Simulation summary

rev-vdW-DF2 run on reaction Al(N(CH3)2)2(Me-amd)* → Al(N(CH3)2)(Me-amd)* + N(CH3)2* on Al-terminated RuAl(100), Me-amd: N,N'-dimethylacetamidinate (remark: this method missed its lab check) finished: E_a from the adsorbed reactant = 0.97 eV, transition-state energy referenced to the vapor-phase reactant = -1.91 eV
r2SCAN+rVV10 run on t-phase (P42/nmc) Hf0.5Zr0.5O2 with Y and Ga dopants on 3.12% and 3.12% of the cation sites and compensating vacancies on 1.56% of the O sublattice, stress-free, one quasi-random Hf15Zr15YGaO63 cell finished: effective coordination number of Ga = 4.0, d_mean(Ga), bond length = 1.873 Å, effective coordination number of O = 3.3, d_mean(O), bond length = 2.132 Å
r²SCAN run on AlN (space group P63mc), ordered alloy with B on 1 of 6 Al sites, wurtzite structure, neutral Al5BN6 cell of symmetry P31m, in shear on (10-10) along [-12-10], other stresses relaxed (remark: not checked against measurements; earlier instabilities weren't tested) finished: Δτ_ideal/τ_ideal(pure host) = 3.1 %
r²SCAN run on amorphous In-Ga-Zn oxide (In:Ga:Zn = 5:1:6), O atom (bonded to 2 In and 3 Zn; 3.75 Å from the defect) at interstitial H (charge -1; as a hydroxyl; nearest metals Zn at 2.1 Å, In at 2.4 Å, Zn at 2.5 Å, Zn at 2.6 Å and Zn at 2.9 Å) (remark: such values missed their lab check; a learned potential made the glass; the structure isn't a minimum in HSE06; it may ionize in a larger cell; metals trap two of the electrons, and in HSE06 such forms are almost never as stable as charge +1; includes a lasting rearrangement of the glass) finished: ¹⁷O quadrupolar coupling constant C_Q = -1.14 MHz, η (EFG) = 0.26
r2SCAN+rVV10 run on amorphous HfO2 with 6.7 OH per nm², inhibitor layer of hexanethiol (bound by HexSH + OH* → C6H13S* + H2O), 1.19 nm² cell (remark: this method missed its lab check on layers' densities and losses; one patch of a glass that a learned potential made) finished: stepwise reaction energy per added molecule for a coverage increase from 0 to 0.8 molecules/nm² = -0.38 eV, stepwise reaction energy per added molecule for a coverage increase from 0.8 to 1.7 molecules/nm² = -0.33 eV, stepwise reaction energy per added molecule for a coverage increase from 1.7 to 2.5 molecules/nm² = 0.13 eV, stepwise reaction energy per added molecule for a coverage increase from 2.5 to 3.3 molecules/nm² = -0.09 eV
r2SCAN+rVV10 run on LaF3 (0001) surface, ligand transfer F* + Hacac → acac* + HF, which hands acac to a top La atom (originally bonded to 9 F), 1.33 nm² cell (remark: not checked against measurements; other bonds change too) finished: final-state energy before desorption, relative to the separated reactants = -0.43 eV
r2SCAN with half a core hole run on low-density a-InGaZnO4 (ρ = 5.24 g/cm³), O atom (neighbours Zn at 1.94 Å (which has 4 O), Zn at 1.96 Å (4 O), In at 2.00 Å (4 O); 3.72 Å from the defect) at an O vacancy (charge 0; the missing O was bonded to 1 In, 1 Ga and 1 Zn; nearest metals Zn at 1.7 Å, In at 1.7 Å, Ga at 2.8 Å, In at 3.1 Å and Ga at 3.3 Å) (remark: such values missed their lab check; a learned potential made the glass) finished: O K-edge absorption onset shift relative to the same atom without the defect = -0.53 eV, O K-edge XAS spectral centroid relative to that of the same atom in the absence of the defect = 0.19 eV
r2SCAN+rVV10 run on CO2 adsorbed on silanol-terminated α-cristobalite SiO2(101), 4.9 single (non-geminal) silanols per nm², coverage 0.61 per nm², intact (remark: this method missed its lab check) finished: binding energy to the surface (negative if bound) = -0.32 eV
r2SCAN+rVV10 run on polar orthorhombic (Pca21) HfO2 with Ca on 9.38% of the cation sites and compensating vacancies on 4.69% of the O sites, stress-free, one quasi-random Hf29Ca3O61 cell (remark: not checked against measurements; the polar phase is strongly distorted; a more distorted form of the stress-free polar phase is lower) finished: B_H = 198 GPa, shear modulus G (VRH) = 82 GPa
r²SCAN run on amorphous phase of In-Ga-Zn-O with 2:1:3 cation stoichiometry, O atom (bonded to 1 In, 1 Ga and 2 Zn; 2.93 Å from the defect) at an O vacancy holding two H (charge 0; as two H on metals; the missing O was bonded to 1 In, 1 Ga and 2 Zn; nearest metals Ga at 1.9 Å, Zn at 2.1 Å, Zn at 2.1 Å, In at 2.4 Å and Zn at 3.3 Å) (remark: such values missed their lab check; a learned potential made the glass) finished: ¹⁷O quadrupolar coupling constant C_Q = 2.01 MHz, η (EFG) = 0.47
rev-vdW-DF2 run on CHCHCCHCHC + O → CCHCHCCHC + OH reaction with all species adsorbed on Ru(10-11) finished: C-H bond length in the transition state (breaking bond) = 1.38 Å, d_TS(H-O), forming bond = 1.33 Å, magnitude of the imaginary vibrational wavenumber at the saddle point, slab kept rigid = 1594 cm⁻¹, Bader charge on the adsorbate in the transition state (net) = -1.93 e, ZPE correction to the forward barrier = -0.13 eV
r²SCAN run on SiGe (F-43m) with Sb on 6.25% of the Si sites (1.5×10²¹ cm⁻³), ordered alloy, periodic array of neutral dopants, at the undoped r2SCAN lattice, no spin-orbit coupling (remark: not checked against measurements) finished: Fermi velocity relative to that of the undoped band, corrected for supercell zone folding = 1, retained spectral weight (unfolded band, Fermi surface) = 93 %, site-projected band weight on Sb (Fermi surface) = 8.8 %, projected weight of the undoped band on the atom to be replaced, at the Fermi surface = 3.0 %